DFT results

diamond cubic Si in Fd-3m, interstitial Hf, net spin 2 μB at charge +2 and 3 μB at charge +1 by HSE06 (remark: the spin is unsure; such values missed their lab check) → E_rel (q = +2, from the q = +1 geometry) 0.08 eV, S (q = +2, from the q = +1 geometry) 3.0, effective harmonic phonon energy of the q = +2 potential energy curve in the +2/+1 configuration coordinate diagram 26 meV, E_rel (q = +1, from the q = +2 geometry) 0.08 eV, S (q = +1, from the q = +2 geometry) 2.8, effective harmonic phonon energy of the q = +1 potential energy curve in the +2/+1 configuration coordinate diagram 27 meV
alpha-quartz SiO₂ in #154, Mg–H defect pair (Mg_{Si}–Hᵢ), spin state with total moment 0 μB for defect charge +1 and 1 μB for defect charge 0, metastable form of the defect at charge +1 by HISS (remark: it has rearranged away from the named sites; a lower electronic state was found; such values missed their lab check) → E_rel (q = +1, from the q = 0 geometry) 3.58 eV, E_rel (q = 0, from the q = +1 geometry) 5.57 eV
β-Si₃N₄, Sb dopant on a Si site (SbSi), N↑ − N↓ equivalent to 1 μB at q = -2 and 0 μB at q = -3 by r2SCAN (remark: it has rearranged away from the named sites; such values missed their lab check) → E_rel (q = -2, from the q = -3 geometry) 1.52 eV, E_rel (q = -3, from the q = -2 geometry) 1.08 eV
zincblende Si₀.₅Ge₀.₅, C interstitial (Cᵢ), ordered compound, not a random alloy, M_tot(q = +1) = 1 μB, M_tot(q = 0) = 0 μB by HISS (remark: such values missed their lab check) → E_rel (q = +1, from the q = 0 geometry) 0.14 eV, S (q = +1, from the q = 0 geometry) 4.8, effective harmonic phonon energy of the q = +1 potential energy curve in the +1/0 configuration coordinate diagram 28 meV, E_rel (q = 0, from the q = +1 geometry) 0.14 eV, S (q = 0, from the q = +1 geometry) 4.7, effective harmonic phonon energy of the q = 0 potential energy curve in the +1/0 configuration coordinate diagram 30 meV
InGaZnO4 in P2/m, interstitial H next to interstitial O, with its cations ordered, net spin 0 μB at charge +1 and 1 μB at charge 0, in a metastable form at charge +1 by HSE06 (remark: a lower electronic state was found; one charge is never the lowest (negative U); such values missed their lab check) → E_rel (q = +1, from the q = 0 geometry) 3.08 eV
m-HfO₂, Hf vacancy defect (VHf), N↑ − N↓ equivalent to 0 μB at q = 0 and 1 μB at q = -1 by r2SCAN (remark: a lower electronic state was found; such values missed their lab check) → E_rel (q = 0, from the q = -1 geometry) 1.56 eV, E_rel (q = -1, from the q = 0 geometry) 3.56 eV
wurtzite CdSe in P63mc, interstitial Ni by DD-RSH-CAM (remark: a lower state may be missing; unreliable, as a larger cell changes the relaxation energy greatly; this method missed its lab check on levels) → E_rel (h⁺ capture at q = +1) 0.83 eV
hexagonal La₂O₃, Y dopant on a La site (YLa), N↑ − N↓ equivalent to 0 μB at q = 0 and 1 μB at q = -1 by HSE06 (remark: from an extrapolated curve; such values missed their lab check) → E_rel (q = -1, from the q = 0 geometry) 0.83 eV, S (q = -1, from the q = 0 geometry) 30